Calculated properties

At the CCSD(T)//ωB97X-D3(BJ) level, the gas-phase dissociation Ir(dmae) → Ir + dmae (dmae: 2-dimethylaminoethoxo) (remark: not checked against measurements) shows a bond dissociation energy (BDE) at 0 K of 3.66 eV.

According to r2SCAN, platinum impurity atoms dissolved in Ta₂N (ditantalum nitride) (No. 162) (element-rich limits at μi = μi(pure element) or where a vacancy formation energy reaches zero, other compounds neglected) (remark: this method missed its lab check; this route is in doubt) has an equilibrium Ea for Ta-vacancy-assisted diffusion from the ground-state site, Ta-rich of 5.72 eV and an equilibrium activation energy for diffusion by the Ta vacancy mechanism, relative to its most stable site (N-rich limit) of 4.17 eV.

At the r2SCAN+rVV10 on rev-vdW-DF2 geometries level, an ordered monolayer of the phosphonic acid C18H39O3P (R-PO(OH)2 → RPO3* + H2, R = octadecyl) on clean ruthenium (0001) surface (4.54 molecules/nm², 2 per cell) (remark: not checked against measurements) shows an energy change per molecule on reaction of the gas with the uncoated surface (negative if energy is released) of -3.69 eV and a WF of the uncoated surface of 5.16 eV.

At the LDA level, (Ca, Hf) co-substituted perovskite BaTiO₃ (1 Ca on Ba sites and 1 Hf on Ti sites per 8 formula units) (one quasi-random atomic arrangement, lattice vectors frozen at their stress-free values, symmetry R3m, pseudo-cubic axes a, b, c from shortest to longest, one domain at 0 K) (remark: the same calculation in r2SCAN+rVV10 missed its lab check; the cell is polar, so this may be a frozen ferroelectric's response) shows a minimum principal static relative permittivity of 38.3, a median eigenvalue of the static permittivity tensor εs of 95.2 and a static relative permittivity εr (maximum principal value) of 95.2.

At the r2SCAN level, platinum diffusion via vacancies in HfC (hafnium carbide) (No. 225) (substitutional on the Hf site, paired with V_Hf) (remark: not checked against measurements; an upper bound; activation energies built on it missed their lab check) shows a 3D migration barrier of 5.84 eV and an energy of the highest solute–vacancy exchange transition state above the lowest-energy solute–vacancy pair of 3.97 eV.

At the r2SCAN-D4/SMD//B3LYP-D4 with no outer waters level, the aqueous conversion of [Ce(C2O4)(OH)(H2O)5]⁺ (square antiprismatic, singlet, ligand bound by 2 carboxyl O) to [CeO(C2HO4)(H2O)4]⁺ (pentagonal bipyramidal, singlet, ligand bound by 2 carboxyl O, protonated at carboxyl O) (balanced by liquid water; ligand, in any protonation state: oxalate) (remark: not checked against measurements) shows a standard free energy change ΔG° at 25 °C of 32.9 kJ mol⁻¹.

According to rev-vdW-DF2//r2SCAN+rVV10, the removal of one surface atom as NH3(g) on initially bare ZrN(100), after adsorbing 14.3 H per nm² (0.84 nm² cell) (remark: not checked against measurements; a rebuilt layer, which a real surface needn't reach; an upper bound) has an energy of removal at the most favourable site found, using surface ligands where any are needed of 1.56 eV.

According to transition-state theory on rev-vdW-DF2//r2SCAN+rVV10, the reaction NH3(g) + CH3* → NH2* + CH4(g) (exchange with a surface group; the molecule's H atom bonds to the surface group's C atom, and the rest of the molecule stays on the surface) at a surface Ga atom on otherwise hydrogen-covered (0001) face of GaN subjected to −1.5% strain parallel to the surface (θ_H = 0.75 ML, neighbouring Ga site occupied by H, cell area 1.02 nm²) (remark: not checked against measurements) has a log10 of the reaction rate per free site in s⁻¹ from the gas at 1 Torr and 700 °C of 3.3, a log10 of the reaction rate per free site in s⁻¹ from the gas at 1 Torr and 900 °C of 3.1, a log10 of the reaction rate per free site in s⁻¹ from the gas at 1 Torr and 1100 °C of 3.0, a log10(k/s⁻¹) from the adsorbed state at 700 °C of 6.2, a log10(k/s⁻¹) from the adsorbed state at 900 °C of 7.4 and a log10(k/s⁻¹) from the adsorbed state at 1100 °C of 8.2.